First-principles data

Within PBE, unrelaxed, CrClF2 (space group I41/amd, No. 141) is found to have a mean altermagnetic splitting in PBE of 0.048 eV, a largest altermagnetic splitting in PBE of 0.22 eV and a largest site moment in PBE of 2.31 μB.